Relaxed structures from a DFT study of the etch step (*O)3Si(NH2) + HF(g) + HF(g) → (*O)2SiF(NH2) + *OH + HF(g) (HF breaking the Si-O back bond, with a second HF as the proton's relay) on α-cristobalite SiO2(101) with 4.9 NH2 per nm²

They can include metastable forms, forms that only their symmetry keeps from distorting, and reference structures, such as a clean host or a free molecule. Many lattices were held, and may come from another functional. Learned potentials proposed many of the starting structures, and made any amorphous part.

A slab (1 F, 25 H, 8 N, 56 O and 32 Si atoms), relaxed in r2SCAN+rVV10 with the first 40 atoms held:
122
Lattice="12.8567 0 0 -2.0524 12.6918 0 0 0 25" pbc="T T F"
H 7.08 2.814 6
H 3.353 5.987 6
H -0.375 9.16 6
H 8.755 12.333 6
H 1.73 0.184 6.474
H 10.859 3.357 6.474
H 7.132 6.53 6.474
H 3.405 9.703 6.474
O 5.86 1.102 7.332
O 2.133 4.275 7.332
O 11.262 7.448 7.332
O 7.535 10.621 7.332
Si 6.589 2.542 7.355
Si 2.862 5.715 7.355
Si -0.866 8.888 7.355
Si 8.264 12.061 7.355
Si 2.254 0.295 7.843
O 9.267 0.518 7.774
Si 11.383 3.467 7.843
O 5.539 3.691 7.774
Si 7.656 6.64 7.843
O 1.812 6.864 7.774
Si 3.929 9.813 7.843
O 10.941 10.037 7.774
O 0 2.816 7.898
O 9.129 5.989 7.898
O 5.402 9.162 7.898
O 1.675 12.335 7.898
Si 5.232 0.017 8.345
O 2.383 1.84 8.29
Si 1.505 3.19 8.345
O 11.512 5.013 8.29
Si 10.634 6.363 8.345
O 7.785 8.186 8.29
Si 6.907 9.536 8.345
O 4.058 11.358 8.29
O 7.806 2.577 8.414
O 4.078 5.75 8.414
O 0.351 8.923 8.414
O 9.481 12.096 8.414
Si 9.104 1.719 8.848
Si 5.376 4.895 8.848
O 10.408 2.671 8.869
O 6.682 5.845 8.868
Si 1.648 8.067 8.853
O 2.955 9.018 8.865
Si 10.778 11.238 8.853
O -0.771 12.191 8.865
O 5.3 0.622 9.845
O 1.529 3.839 9.818
O 10.664 7.01 9.819
O 6.979 10.155 9.826
O 8.883 1.129 10.343
O 5.16 4.328 10.348
O 1.436 7.511 10.355
O 10.564 10.683 10.352
H 5.365 11.918 11.032
Si 4.652 0.492 11.32
O 0.105 2.229 11.327
Si 0.895 3.64 11.282
O 9.171 5.467 11.33
Si 10.025 6.842 11.286
Si 6.317 9.945 11.282
O 5.564 8.514 11.361
O 1.859 11.76 11.432
O 3.584 1.694 11.532
O 5.198 11.094 11.506
O -0.118 4.856 11.596
O 9.047 8.086 11.591
Si 9.451 1.409 11.842
Si 5.711 4.5 11.857
Si 1.983 7.701 11.867
Si -1.725 10.888 11.856
O 10.897 0.721 12.011
O 7.182 3.848 12.001
O 3.455 7.046 11.992
O -0.248 10.252 11.961
O 9.609 2.988 12.152
O 5.813 6.044 12.32
O 2.093 9.25 12.311
O -1.626 12.45 12.266
O 5.82 0.69 12.417
Si 12.428 1.127 12.388
O 2.092 3.67 12.373
Si 8.704 4.316 12.364
O 11.214 6.823 12.381
Si 4.977 7.431 12.405
O 7.491 10.021 12.392
Si 1.262 10.639 12.44
Si 3.382 2.764 12.743
Si -0.329 5.956 12.775
Si 8.818 9.171 12.782
O 8.417 0.728 12.87
O 4.713 3.701 12.865
O 0.975 6.917 12.869
O 10.125 10.13 12.879
Si 6.955 0.695 13.553
N -0.193 1.779 13.949
N 8.93 4.902 13.949
N 5.185 8.065 13.98
N 1.395 11.255 14.008
H -0.376 2.773 14.076
H 8.741 5.888 14.116
H 4.887 9.024 14.123
N 3.127 1.965 14.225
H 1.271 12.25 14.164
H 6.154 2.771 14.328
N -0.578 5.179 14.273
N 8.574 8.381 14.275
F 4.87 12.071 14.439
H 2.15 1.862 14.49
H 11.301 5.06 14.526
N 6.73 1.996 14.626
H 7.6 8.302 14.554
H 12.298 1.259 14.736
H 8.559 4.332 14.7
H 4.862 7.499 14.754
H 1.134 10.712 14.815
H 3.715 2.168 15.018
H -0.026 5.469 15.066
H 9.158 8.637 15.056
H 6.632 1.806 15.611

A slab (1 F, 25 H, 8 N, 56 O and 32 Si atoms), relaxed in r2SCAN+rVV10 with the first 40 atoms held:
122
Lattice="12.8567 0 0 -2.0524 12.6918 0 0 0 25" pbc="T T F"
H 7.08 2.814 6
H 3.353 5.987 6
H -0.375 9.16 6
H 8.755 12.333 6
H 1.73 0.184 6.474
H 10.859 3.357 6.474
H 7.132 6.53 6.474
H 3.405 9.703 6.474
O 5.86 1.102 7.332
O 2.133 4.275 7.332
O 11.262 7.448 7.332
O 7.535 10.621 7.332
Si 6.589 2.542 7.355
Si 2.862 5.715 7.355
Si -0.866 8.888 7.355
Si 8.264 12.061 7.355
Si 2.254 0.295 7.843
O 9.267 0.518 7.774
Si 11.383 3.467 7.843
O 5.539 3.691 7.774
Si 7.656 6.64 7.843
O 1.812 6.864 7.774
Si 3.929 9.813 7.843
O 10.941 10.037 7.774
O 0 2.816 7.898
O 9.129 5.989 7.898
O 5.402 9.162 7.898
O 1.675 12.335 7.898
Si 5.232 0.017 8.345
O 2.383 1.84 8.29
Si 1.505 3.19 8.345
O 11.512 5.013 8.29
Si 10.634 6.363 8.345
O 7.785 8.186 8.29
Si 6.907 9.536 8.345
O 4.058 11.358 8.29
O 7.806 2.577 8.414
O 4.078 5.75 8.414
O 0.351 8.923 8.414
O 9.481 12.096 8.414
Si 9.103 1.717 8.849
Si 10.767 11.236 8.845
O 10.394 2.689 8.856
Si 5.375 4.888 8.852
O 6.678 5.849 8.868
Si 1.652 8.063 8.852
O 2.954 9.024 8.871
O -0.773 12.18 8.874
O 1.59 3.915 9.781
O 10.694 7.016 9.817
O 6.9 10.179 9.833
O 5.292 0.606 9.85
O 8.955 1.126 10.349
O 5.192 4.28 10.342
O 10.461 10.645 10.32
O 1.491 7.47 10.351
O 11.449 1.104 11.211
Si 4.714 0.381 11.338
Si 1.267 3.625 11.325
O 9.516 5.192 11.271
Si 10.187 6.657 11.301
O 0.933 2.055 11.444
Si 6.453 9.932 11.36
O 1.839 11.674 11.361
O 5.667 8.532 11.454
Si 9.905 1.286 11.656
O 3.774 1.637 11.696
O 9.098 7.767 11.749
O -0.246 10.079 11.668
O 7.379 3.814 11.779
Si 5.898 4.435 11.794
O 0.059 4.593 11.792
Si -1.713 10.737 11.777
Si 2.076 7.634 11.852
O 5.545 11.156 11.888
O 3.584 7.081 11.975
Si -0.111 1.089 12.192
O 5.972 5.997 12.2
O 9.676 2.734 12.336
O 2.551 3.892 12.266
Si 8.875 4.133 12.319
O 11.425 6.692 12.332
O 2.079 9.198 12.301
O 7.765 9.949 12.312
Si 1.162 10.552 12.306
O -1.603 12.264 12.288
Si 5.123 7.352 12.421
O 5.881 0.294 12.456
H 7.78 11.954 12.63
O 9.639 0.191 12.813
Si 3.65 2.817 12.807
Si -0.162 5.824 12.842
Si 8.962 8.969 12.828
O 5.051 3.623 12.916
O 1.148 6.781 12.867
O 10.299 9.883 12.867
Si 4.745 11.827 13.127
H 3.439 9.923 13.455
N 12.571 1.669 13.786
H 12.382 2.662 13.906
N 9.01 4.804 13.881
N 1.011 11.171 13.883
H 8.768 5.779 14.03
N 5.39 7.817 14.04
N 4.024 10.554 13.992
H 1.002 12.18 13.998
N 3.224 2.151 14.313
H 5.036 8.731 14.323
F 5.528 12.586 14.272
H 11.981 1.141 14.415
N -0.459 5.204 14.395
N 8.644 8.324 14.367
H 2.234 2.03 14.501
H 7.659 8.14 14.547
H 0.335 10.749 14.505
H 8.709 4.242 14.665
H 11.422 5.103 14.652
H 5.202 7.123 14.752
H 3.478 10.846 14.794
H 3.724 2.431 15.142
H 0.107 5.499 15.174
H 9.082 8.751 15.169

A slab (2 F, 26 H, 8 N, 56 O and 32 Si atoms), relaxed in r2SCAN+rVV10 with the first 40 atoms held:
124
Lattice="12.8567 0 0 -2.0524 12.6918 0 0 0 25" pbc="T T F"
H 7.08 2.814 6
H 3.353 5.987 6
H -0.375 9.16 6
H 8.755 12.333 6
H 1.73 0.184 6.474
H 10.859 3.357 6.474
H 7.132 6.53 6.474
H 3.405 9.703 6.474
O 5.86 1.102 7.332
O 2.133 4.275 7.332
O 11.262 7.448 7.332
O 7.535 10.621 7.332
Si 6.589 2.542 7.355
Si 2.862 5.715 7.355
Si -0.866 8.888 7.355
Si 8.264 12.061 7.355
Si 2.254 0.295 7.843
O 9.267 0.518 7.774
Si 11.383 3.467 7.843
O 5.539 3.691 7.774
Si 7.656 6.64 7.843
O 1.812 6.864 7.774
Si 3.929 9.813 7.843
O 10.941 10.037 7.774
O 0 2.816 7.898
O 9.129 5.989 7.898
O 5.402 9.162 7.898
O 1.675 12.335 7.898
Si 5.232 0.017 8.345
O 2.383 1.84 8.29
Si 1.505 3.19 8.345
O 11.512 5.013 8.29
Si 10.634 6.363 8.345
O 7.785 8.186 8.29
Si 6.907 9.536 8.345
O 4.058 11.358 8.29
O 7.806 2.577 8.414
O 4.078 5.75 8.414
O 0.351 8.923 8.414
O 9.481 12.096 8.414
Si 10.779 11.239 8.849
Si 9.105 1.721 8.851
O 10.409 2.674 8.867
Si 5.374 4.891 8.851
O 6.681 5.843 8.868
Si 1.65 8.066 8.852
O 2.956 9.019 8.869
O -0.771 12.191 8.865
O 5.276 0.639 9.836
O 1.543 3.828 9.822
O 10.635 6.997 9.834
O 6.971 10.171 9.823
O 5.15 4.313 10.344
O 10.568 10.659 10.337
O 8.898 1.156 10.351
O 1.453 7.497 10.353
Si 4.66 0.392 11.303
O 0.193 2.15 11.325
Si 0.951 3.575 11.297
O 9.305 5.298 11.322
Si 10.067 6.727 11.32
O 5.656 8.422 11.27
Si 6.373 9.868 11.281
O 1.841 11.665 11.319
O -0.076 4.77 11.648
O 5.293 11.031 11.62
O 3.648 1.589 11.667
Si 5.74 4.463 11.843
O 9.031 7.884 11.765
Si -1.715 10.831 11.841
O 10.963 0.668 11.943
Si 9.492 1.301 11.852
O 7.212 3.809 11.92
Si 2.01 7.665 11.863
O -0.245 10.17 11.946
O 3.491 7.033 11.992
O 9.572 2.841 12.342
O 5.866 6.014 12.287
O 2.117 9.213 12.316
O -1.582 12.381 12.274
O 5.869 0.387 12.397
Si 12.478 1.065 12.395
O 2.163 3.62 12.366
Si 8.718 4.216 12.375
O 11.279 6.755 12.387
Si 5.02 7.398 12.358
O 7.534 9.951 12.396
Si 1.259 10.589 12.386
Si 5.14 12.215 12.698
O 8.477 0.476 12.825
Si 3.446 2.733 12.808
Si -0.271 5.894 12.805
Si 8.84 9.089 12.841
O 10.15 10.035 12.832
O 4.766 3.675 12.873
O 1.034 6.857 12.87
N 8.861 4.885 13.942
N 5.095 8.166 13.89
N 1.449 11.261 13.939
N -0.173 1.72 13.95
H -0.339 2.718 14.061
H 8.417 5.789 14.084
H 4.595 10.427 14.083
H 1.261 12.255 14.056
N 3.175 1.999 14.322
N -0.521 5.17 14.323
H 6.037 8.27 14.266
N 4.955 11.376 14.252
N 8.474 8.467 14.387
H 2.191 1.84 14.531
H 11.371 5.074 14.619
H 4.504 7.766 14.609
H 12.221 1.203 14.691
H 8.636 4.278 14.72
H 1.067 10.752 14.725
H 6.005 11.173 14.835
H 9.229 7.993 14.869
H 4.291 11.832 14.875
H 8.081 9.179 15.004
H 3.658 2.362 15.13
H 0.091 5.38 15.095
F 8.948 12.296 15.073
H 8.161 11.739 15.212
F 7.024 10.864 15.416

A slab (24 H, 8 N, 56 O and 32 Si atoms), relaxed in r2SCAN+rVV10 with the first 40 atoms held:
120
Lattice="12.8567 0 0 -2.0524 12.6918 0 0 0 25" pbc="T T F"
H 7.08 2.814 6
H 3.353 5.987 6
H -0.375 9.16 6
H 8.755 12.333 6
H 1.73 0.184 6.474
H 10.859 3.357 6.474
H 7.132 6.53 6.474
H 3.405 9.703 6.474
O 5.86 1.102 7.332
O 2.133 4.275 7.332
O 11.262 7.448 7.332
O 7.535 10.621 7.332
Si 6.589 2.542 7.355
Si 2.862 5.715 7.355
Si -0.866 8.888 7.355
Si 8.264 12.061 7.355
Si 2.254 0.295 7.843
O 9.267 0.518 7.774
Si 11.383 3.467 7.843
O 5.539 3.691 7.774
Si 7.656 6.64 7.843
O 1.812 6.864 7.774
Si 3.929 9.813 7.843
O 10.941 10.037 7.774
O 0 2.816 7.898
O 9.129 5.989 7.898
O 5.402 9.162 7.898
O 1.675 12.335 7.898
Si 5.232 0.017 8.345
O 2.383 1.84 8.29
Si 1.505 3.19 8.345
O 11.512 5.013 8.29
Si 10.634 6.363 8.345
O 7.785 8.186 8.29
Si 6.907 9.536 8.345
O 4.058 11.358 8.29
O 7.806 2.577 8.414
O 4.078 5.75 8.414
O 0.351 8.923 8.414
O 9.481 12.096 8.414
Si 5.374 4.89 8.844
Si 10.779 11.241 8.845
Si 9.104 1.72 8.852
O 10.408 2.675 8.867
O 6.681 5.843 8.868
Si 1.652 8.066 8.854
O 2.956 9.02 8.867
O -0.772 12.193 8.867
O 5.267 0.655 9.823
O 1.544 3.828 9.824
O 10.658 6.989 9.835
O 6.952 10.156 9.836
O 8.902 1.151 10.349
O 5.138 4.288 10.323
O 10.566 10.671 10.339
O 1.471 7.501 10.361
Si 4.666 0.434 11.299
O 0.149 2.185 11.323
Si 0.94 3.596 11.296
O 9.282 5.318 11.324
Si 10.063 6.733 11.309
O 5.599 8.488 11.328
Si 6.334 9.93 11.309
O 1.832 11.708 11.333
O 3.64 1.637 11.63
O -0.078 4.804 11.636
O 5.319 11.133 11.644
O 9.042 7.923 11.701
Si 5.736 4.469 11.812
Si -1.717 10.858 11.838
Si 9.462 1.299 11.86
O 7.203 3.8 11.9
Si 2.01 7.689 11.877
O 10.941 0.663 11.974
O -0.251 10.2 11.959
O 3.482 7.05 12.058
O 5.886 6.032 12.19
O 9.581 2.854 12.313
O 2.105 9.24 12.314
O -1.592 12.409 12.279
O 5.864 0.475 12.379
Si 12.457 1.087 12.379
O 2.13 3.62 12.389
Si 8.704 4.211 12.357
O 11.248 6.762 12.408
Si 5.028 7.4 12.385
O 7.522 9.959 12.421
Si 1.261 10.622 12.39
Si 3.444 2.756 12.793
Si -0.281 5.915 12.802
Si 8.841 9.1 12.792
O 10.129 10.084 12.838
Si 5.09 12.261 12.806
O 8.469 0.51 12.858
O 4.749 3.721 12.857
O 1.008 6.893 12.875
N -0.194 1.742 13.942
N 8.826 4.865 13.939
N 1.432 11.292 13.946
N 5.191 8.014 13.968
H -0.388 2.734 14.063
H 8.328 5.74 14.079
H 1.25 12.286 14.064
N 3.19 2.02 14.306
N -0.529 5.173 14.316
H 6.14 8.011 14.332
N 8.565 8.369 14.324
N 4.751 11.609 14.335
H 3.756 11.427 14.454
H 2.223 1.942 14.602
H 11.364 5.095 14.619
H 9.329 7.781 14.643
H 5.257 10.768 14.585
H 12.288 1.222 14.724
H 8.582 4.231 14.691
H 4.552 7.661 14.667
H 1.083 10.776 14.742
H 3.815 2.208 15.074
H 0.095 5.371 15.082
H 8.338 9.015 15.072

A slab (2 F, 26 H, 8 N, 56 O and 32 Si atoms), relaxed in r2SCAN+rVV10 with the first 40 atoms held:
124
Lattice="12.8567 0 0 -2.0524 12.6918 0 0 0 25" pbc="T T F"
H 7.08 2.814 6
H 3.353 5.987 6
H -0.375 9.16 6
H 8.755 12.333 6
H 1.73 0.184 6.474
H 10.859 3.357 6.474
H 7.132 6.53 6.474
H 3.405 9.703 6.474
O 5.86 1.102 7.332
O 2.133 4.275 7.332
O 11.262 7.448 7.332
O 7.535 10.621 7.332
Si 6.589 2.542 7.355
Si 2.862 5.715 7.355
Si -0.866 8.888 7.355
Si 8.264 12.061 7.355
Si 2.254 0.295 7.843
O 9.267 0.518 7.774
Si 11.383 3.467 7.843
O 5.539 3.691 7.774
Si 7.656 6.64 7.843
O 1.812 6.864 7.774
Si 3.929 9.813 7.843
O 10.941 10.037 7.774
O 0 2.816 7.898
O 9.129 5.989 7.898
O 5.402 9.162 7.898
O 1.675 12.335 7.898
Si 5.232 0.017 8.345
O 2.383 1.84 8.29
Si 1.505 3.19 8.345
O 11.512 5.013 8.29
Si 10.634 6.363 8.345
O 7.785 8.186 8.29
Si 6.907 9.536 8.345
O 4.058 11.358 8.29
O 7.806 2.577 8.414
O 4.078 5.75 8.414
O 0.351 8.923 8.414
O 9.481 12.096 8.414
Si 9.105 1.72 8.85
Si 10.779 11.239 8.849
O 10.408 2.676 8.868
Si 5.375 4.891 8.851
O 6.681 5.844 8.868
Si 1.65 8.066 8.852
O 2.957 9.019 8.868
O -0.771 12.191 8.866
O 5.274 0.638 9.836
O 1.543 3.83 9.821
O 10.632 6.992 9.837
O 6.968 10.174 9.822
O 8.901 1.147 10.347
O 5.153 4.314 10.345
O 10.568 10.657 10.336
O 1.454 7.5 10.354
Si 4.653 0.393 11.302
O 0.176 2.163 11.32
Si 0.945 3.583 11.296
O 9.293 5.31 11.337
Si 10.064 6.734 11.325
O 5.654 8.424 11.268
Si 6.367 9.874 11.278
O 1.83 11.668 11.317
O -0.075 4.783 11.645
O 5.284 11.035 11.615
O 3.644 1.592 11.662
Si 9.49 1.295 11.849
Si 5.738 4.464 11.846
O 9.039 7.903 11.765
Si -1.717 10.84 11.84
O 7.21 3.809 11.93
Si 2.009 7.673 11.865
O 10.959 0.657 11.951
O 3.49 7.04 12
O -0.252 10.17 11.954
O 9.577 2.839 12.321
O 5.862 6.015 12.29
O 2.115 9.221 12.317
O -1.576 12.393 12.259
O 5.859 0.384 12.4
Si 12.476 1.072 12.39
O 2.155 3.617 12.367
Si 8.72 4.21 12.379
O 11.275 6.761 12.394
Si 5.021 7.402 12.36
O 7.527 9.961 12.391
Si 1.253 10.594 12.389
Si 5.133 12.214 12.698
O 8.468 0.479 12.82
Si 3.44 2.732 12.807
Si -0.271 5.902 12.807
Si 8.835 9.106 12.84
O 10.137 10.067 12.84
O 4.759 3.675 12.87
O 1.031 6.868 12.872
N -0.178 1.715 13.95
N 5.107 8.171 13.892
N 1.442 11.272 13.939
N 8.877 4.846 13.958
H -0.341 2.713 14.06
H 8.414 5.733 14.135
H 4.625 10.414 14.083
H 1.262 12.268 14.05
N 3.171 1.995 14.318
N -0.513 5.178 14.324
H 6.053 8.265 14.26
N 4.963 11.373 14.251
N 8.464 8.489 14.388
H 2.187 1.841 14.536
H 11.383 5.068 14.625
H 4.52 7.77 14.614
H 12.193 1.206 14.684
H 8.69 4.21 14.723
H 1.056 10.771 14.728
H 6.024 11.195 14.833
H 9.21 8.002 14.869
H 4.289 11.814 14.873
H 8.087 9.214 15.002
H 3.666 2.348 15.124
H 0.106 5.379 15.093
F 10.753 0.003 15.4
F 7.053 10.918 15.402
H 8.04 11.979 15.394

A slab (24 H, 8 N, 56 O and 32 Si atoms), relaxed in r2SCAN+rVV10 with the first 40 atoms held:
120
Lattice="12.8567 0 0 -2.0524 12.6918 0 0 0 25" pbc="T T F"
H 7.08 2.814 6
H 3.353 5.987 6
H -0.375 9.16 6
H 8.755 12.333 6
H 1.73 0.184 6.474
H 10.859 3.357 6.474
H 7.132 6.53 6.474
H 3.405 9.703 6.474
O 5.86 1.102 7.332
O 2.133 4.275 7.332
O 11.262 7.448 7.332
O 7.535 10.621 7.332
Si 6.589 2.542 7.355
Si 2.862 5.715 7.355
Si -0.866 8.888 7.355
Si 8.264 12.061 7.355
Si 2.254 0.295 7.843
O 9.267 0.518 7.774
Si 11.383 3.467 7.843
O 5.539 3.691 7.774
Si 7.656 6.64 7.843
O 1.812 6.864 7.774
Si 3.929 9.813 7.843
O 10.941 10.037 7.774
O 0 2.816 7.898
O 9.129 5.989 7.898
O 5.402 9.162 7.898
O 1.675 12.335 7.898
Si 5.232 0.017 8.345
O 2.383 1.84 8.29
Si 1.505 3.19 8.345
O 11.512 5.013 8.29
Si 10.634 6.363 8.345
O 7.785 8.186 8.29
Si 6.907 9.536 8.345
O 4.058 11.358 8.29
O 7.806 2.577 8.414
O 4.078 5.75 8.414
O 0.351 8.923 8.414
O 9.481 12.096 8.414
Si 5.374 4.891 8.844
Si 10.779 11.241 8.845
Si 9.104 1.72 8.851
O 10.408 2.675 8.867
O 6.681 5.843 8.868
Si 1.652 8.066 8.854
O 2.956 9.02 8.868
O -0.772 12.193 8.867
O 5.269 0.652 9.824
O 1.544 3.827 9.825
O 10.657 6.99 9.835
O 6.951 10.156 9.836
O 8.902 1.152 10.348
O 5.138 4.29 10.324
O 10.567 10.67 10.339
O 1.468 7.498 10.358
Si 4.664 0.431 11.299
O 0.15 2.184 11.324
Si 0.941 3.595 11.297
O 9.284 5.317 11.324
Si 10.064 6.734 11.309
O 5.601 8.485 11.325
Si 6.332 9.928 11.309
O 1.825 11.708 11.332
O 3.642 1.638 11.627
O -0.077 4.803 11.638
O 5.316 11.13 11.644
O 9.042 7.921 11.704
Si 5.737 4.469 11.812
Si -1.718 10.857 11.839
Si 9.461 1.299 11.859
O 7.204 3.799 11.898
Si 2.011 7.687 11.873
O 10.94 0.662 11.975
O 3.483 7.047 12.049
O -0.253 10.197 11.963
O 5.888 6.031 12.194
O 9.582 2.854 12.314
O 2.105 9.239 12.306
O -1.592 12.408 12.278
O 5.859 0.466 12.385
Si 12.456 1.086 12.379
O 2.131 3.618 12.39
Si 8.705 4.211 12.357
O 11.252 6.763 12.405
Si 5.027 7.398 12.382
O 7.519 9.958 12.421
Si 1.259 10.619 12.389
Si 3.446 2.754 12.792
Si -0.279 5.916 12.802
Si 8.839 9.101 12.794
O 10.125 10.085 12.838
Si 5.091 12.258 12.807
O 8.466 0.51 12.855
O 4.75 3.719 12.857
O 1.011 6.892 12.875
N -0.196 1.741 13.943
N 8.824 4.866 13.938
N 1.436 11.285 13.946
N 5.182 8.015 13.966
H -0.39 2.733 14.062
H 8.327 5.742 14.075
H 1.267 12.281 14.066
N 3.196 2.015 14.304
N -0.53 5.176 14.317
H 6.127 8.007 14.338
N 8.562 8.373 14.327
N 4.768 11.607 14.341
H 3.779 11.399 14.467
H 2.23 1.935 14.603
H 11.362 5.098 14.619
H 5.298 10.78 14.59
H 12.281 1.222 14.723
H 8.575 4.234 14.69
H 4.534 7.668 14.658
H 9.327 7.789 14.652
H 1.08 10.772 14.741
H 3.823 2.202 15.071
H 0.094 5.37 15.084
H 8.329 9.021 15.071

A slab (2 F, 26 H, 8 N, 56 O and 32 Si atoms), relaxed in r2SCAN+rVV10 with the first 40 atoms held:
124
Lattice="12.8567 0 0 -2.0524 12.6918 0 0 0 25" pbc="T T F"
H 7.08 2.814 6
H 3.353 5.987 6
H -0.375 9.16 6
H 8.755 12.333 6
H 1.73 0.184 6.474
H 10.859 3.357 6.474
H 7.132 6.53 6.474
H 3.405 9.703 6.474
O 5.86 1.102 7.332
O 2.133 4.275 7.332
O 11.262 7.448 7.332
O 7.535 10.621 7.332
Si 6.589 2.542 7.355
Si 2.862 5.715 7.355
Si -0.866 8.888 7.355
Si 8.264 12.061 7.355
Si 2.254 0.295 7.843
O 9.267 0.518 7.774
Si 11.383 3.467 7.843
O 5.539 3.691 7.774
Si 7.656 6.64 7.843
O 1.812 6.864 7.774
Si 3.929 9.813 7.843
O 10.941 10.037 7.774
O 0 2.816 7.898
O 9.129 5.989 7.898
O 5.402 9.162 7.898
O 1.675 12.335 7.898
Si 5.232 0.017 8.345
O 2.383 1.84 8.29
Si 1.505 3.19 8.345
O 11.512 5.013 8.29
Si 10.634 6.363 8.345
O 7.785 8.186 8.29
Si 6.907 9.536 8.345
O 4.058 11.358 8.29
O 7.806 2.577 8.414
O 4.078 5.75 8.414
O 0.351 8.923 8.414
O 9.481 12.096 8.414
Si 10.779 11.239 8.849
Si 9.105 1.721 8.85
O 10.409 2.675 8.868
Si 5.374 4.891 8.851
O 6.681 5.843 8.868
Si 1.65 8.066 8.852
O 2.957 9.019 8.868
O -0.771 12.191 8.866
O 5.274 0.639 9.836
O 1.542 3.828 9.822
O 10.637 6.994 9.835
O 6.968 10.173 9.823
O 8.899 1.153 10.35
O 5.151 4.314 10.345
O 10.568 10.658 10.337
O 1.453 7.5 10.354
Si 4.656 0.393 11.302
O 0.182 2.159 11.325
Si 0.947 3.58 11.297
O 9.298 5.305 11.327
Si 10.066 6.731 11.321
O 5.654 8.424 11.271
Si 6.37 9.871 11.281
O 1.836 11.666 11.318
O -0.075 4.779 11.647
O 5.29 11.034 11.621
O 3.644 1.59 11.665
Si 5.739 4.464 11.845
O 9.036 7.896 11.759
Si -1.716 10.835 11.841
O 10.96 0.663 11.947
Si 9.491 1.3 11.851
O 7.211 3.81 11.926
Si 2.009 7.67 11.863
O -0.247 10.17 11.949
O 3.489 7.036 11.996
O 9.575 2.842 12.332
O 5.862 6.015 12.289
O 2.117 9.218 12.316
O -1.579 12.387 12.265
O 5.864 0.387 12.397
Si 12.476 1.068 12.393
O 2.159 3.619 12.367
Si 8.719 4.215 12.376
O 11.274 6.758 12.392
Si 5.019 7.4 12.36
O 7.532 9.955 12.394
Si 1.256 10.592 12.388
Si 5.137 12.217 12.699
O 8.473 0.481 12.825
Si 3.442 2.733 12.808
Si -0.272 5.9 12.806
Si 8.839 9.096 12.839
O 10.145 10.05 12.837
O 4.763 3.674 12.871
O 1.031 6.866 12.871
N 8.869 4.872 13.948
N 5.096 8.167 13.893
N 1.445 11.267 13.94
N -0.176 1.713 13.952
H -0.346 2.709 14.068
H 8.421 5.77 14.102
H 4.59 10.433 14.088
H 1.264 12.263 14.052
N 3.174 1.998 14.321
N -0.516 5.177 14.325
H 6.037 8.267 14.27
N 4.957 11.381 14.255
N 8.474 8.47 14.384
H 2.19 1.839 14.535
H 11.378 5.075 14.626
H 4.502 7.768 14.61
H 12.215 1.192 14.691
H 8.656 4.254 14.721
H 1.055 10.765 14.726
H 6.01 11.172 14.833
H 9.23 7.996 14.865
H 4.301 11.841 14.882
H 8.082 9.183 15.001
H 3.661 2.36 15.127
H 0.104 5.377 15.094
F 8.878 12.411 15.224
H 8.123 11.799 15.296
F 7.027 10.861 15.412

A slab (24 H, 8 N, 56 O and 32 Si atoms), relaxed in r2SCAN+rVV10 with the first 40 atoms held:
120
Lattice="12.8567 0 0 -2.0524 12.6918 0 0 0 25" pbc="T T F"
H 7.08 2.814 6
H 3.353 5.987 6
H -0.375 9.16 6
H 8.755 12.333 6
H 1.73 0.184 6.474
H 10.859 3.357 6.474
H 7.132 6.53 6.474
H 3.405 9.703 6.474
O 5.86 1.102 7.332
O 2.133 4.275 7.332
O 11.262 7.448 7.332
O 7.535 10.621 7.332
Si 6.589 2.542 7.355
Si 2.862 5.715 7.355
Si -0.866 8.888 7.355
Si 8.264 12.061 7.355
Si 2.254 0.295 7.843
O 9.267 0.518 7.774
Si 11.383 3.467 7.843
O 5.539 3.691 7.774
Si 7.656 6.64 7.843
O 1.812 6.864 7.774
Si 3.929 9.813 7.843
O 10.941 10.037 7.774
O 0 2.816 7.898
O 9.129 5.989 7.898
O 5.402 9.162 7.898
O 1.675 12.335 7.898
Si 5.232 0.017 8.345
O 2.383 1.84 8.29
Si 1.505 3.19 8.345
O 11.512 5.013 8.29
Si 10.634 6.363 8.345
O 7.785 8.186 8.29
Si 6.907 9.536 8.345
O 4.058 11.358 8.29
O 7.806 2.577 8.414
O 4.078 5.75 8.414
O 0.351 8.923 8.414
O 9.481 12.096 8.414
Si 5.374 4.891 8.845
Si 10.779 11.241 8.844
Si 9.103 1.719 8.852
O 10.408 2.674 8.867
O 6.681 5.843 8.868
Si 1.652 8.066 8.855
O 2.956 9.021 8.867
O -0.772 12.192 8.868
O 5.267 0.654 9.824
O 1.542 3.825 9.825
O 10.656 6.989 9.836
O 6.959 10.158 9.834
O 8.898 1.151 10.35
O 5.138 4.294 10.326
O 10.561 10.67 10.337
O 1.472 7.505 10.363
Si 4.666 0.435 11.301
O 0.142 2.184 11.323
Si 0.935 3.593 11.297
O 9.287 5.311 11.325
Si 10.063 6.729 11.31
O 5.604 8.483 11.312
Si 6.337 9.925 11.302
O 1.833 11.709 11.337
O 3.641 1.638 11.631
O -0.08 4.803 11.635
O 5.319 11.125 11.633
O 9.038 7.914 11.706
Si 5.733 4.473 11.817
Si -1.721 10.857 11.836
Si 9.453 1.293 11.864
O 7.2 3.805 11.905
Si 2.008 7.692 11.88
O 10.933 0.66 11.977
O -0.254 10.201 11.951
O 3.483 7.058 12.06
O 5.882 6.034 12.204
O 9.573 2.848 12.321
O 2.099 9.243 12.322
O -1.599 12.407 12.278
O 5.867 0.477 12.38
Si 12.449 1.085 12.379
O 2.125 3.616 12.39
Si 8.703 4.21 12.361
O 11.25 6.762 12.407
Si 5.029 7.408 12.381
O 7.52 9.954 12.418
Si 1.254 10.625 12.391
Si 3.44 2.756 12.794
Si -0.281 5.914 12.802
Si 8.84 9.097 12.793
O 10.127 10.079 12.835
Si 5.084 12.245 12.8
O 8.458 0.502 12.858
O 4.744 3.722 12.86
O 1.009 6.891 12.876
N -0.2 1.741 13.942
N 8.83 4.867 13.941
N 1.409 11.297 13.949
N 5.198 8.05 13.956
H -0.393 2.733 14.063
H 8.332 5.743 14.081
H 1.217 12.291 14.063
N 3.188 2.018 14.307
N -0.53 5.17 14.315
H 6.149 8.04 14.315
N 8.559 8.375 14.329
N 4.739 11.552 14.309
H 5.129 10.627 14.461
H 3.736 11.491 14.471
H 2.22 1.944 14.603
H 11.362 5.092 14.617
H 12.284 1.221 14.725
H 8.588 4.235 14.695
H 4.561 7.703 14.66
H 9.321 7.788 14.654
H 1.055 10.78 14.741
H 3.812 2.207 15.075
H 0.093 5.368 15.083
H 8.334 9.029 15.071
